Task: estimate the r2SCAN+rVV10 on rescaled r2SCAN geometries result for a sulfur interstitial in MoN (Pnma) (host N forced off its site and replaced there by S, exposed to 1 bar S2 gas, compound formation suppressed) (remark: not checked against measurements; the defect's cell may have distorted, which slightly raises its energy; the small cell strains the interstitial, raising its energy).
Answer: log10 of the sulfur solubility (atoms per host atom) at 100 °C -51.2, log10 of the sulfur solubility (atoms per host atom) at 400 °C -30.6 and log10 of the sulfur solubility (atoms per host atom) at 800 °C -21.0

Q: What does r2SCAN+rVV10 on rescaled r2SCAN geometries give for a sulfur interstitial in RhAl (Pm-3m) (in equilibrium with S2 at 1 bar, compound phases excluded) (remark: not checked against measurements; the small cell strains the interstitial, raising its energy)?
A: The log10 of the sulfur solubility (atoms per host atom) at 100 °C is -73.3, the log10 of the sulfur solubility (atoms per host atom) at 400 °C is -42.6 and the log10 of the sulfur solubility (atoms per host atom) at 800 °C is -28.3.